Simulation summary

1. InGaAlN3 (space group Cm), -2.4% biaxial strain in the (010) plane: revPBE electron effective mass m* 0.18 m_e
2. Ge2BiSbTe5 (space group No. 1), P1 configuration, 67% heteroatomic pairs: LDA (remark: doubtful: it includes the strain energy of another functional's geometry) ΔE relative to the Cm configuration -0.958 meV/atom